[RPBE//rev-vdW-DF2] CCHCHCHCC adsorbed on the Al/Ru-terminated RuAl(110) surface (remark: the same calculation in rev-vdW-DF2 missed its lab check): formation energy (against CH4(g) and H2(g)) = 8.06 eV
[HSE06 (relaxed in HSE06)] one Cl atom replacing one O atom in amorphous In-Ga oxide (In:Ga atomic ratio 3:1), at an O site originally bonded to Ga at 1.89 Å, Ga at 1.98 Å, In at 2.15 Å, In at 2.45 Å, Fermi level at the conduction band minimum, against ½Cl2 and ½O2 (remark: a learned potential made the glass; not checked against measurements; one site in one model; includes a lasting rearrangement of the glass): formation energy (charge +1) = 1.91 eV
[HISS] As_Al near the Al2O3/In0.5Ga0.5As(001) heterointerface on the cation-terminated face, 1.5 Å into the amorphous Al2O3 from interface 1, the upper cation-terminated (001) face of In0.5Ga0.5As against Al2O3, at a site bonded to 4 O, Fermi level at the VBM of In0.5Ga0.5As, against grey As and fcc Al (remark: one site in one model; not converged with the cell's size; a hybrid's energy for a metal is a doubtful reference; not checked against measurements): formation energy (charge -1) = 6.09 eV
[DD-PBE0] an interstitial O2 molecule in amorphous In-Ga-Zn oxide (In:Ga:Zn = 3:1:1), at a site beside a void where it rests at charge 0 as a triplet O2 molecule, with O bonded to no metal, and O bonded to no metal, Fermi level at the conduction band minimum, against O2 gas (remark: a learned potential made the glass; not checked against measurements, and a related check on crystals missed; without dispersion; one site in one model; includes a lasting rearrangement of the glass): formation energy (charge -2) = -0.55 eV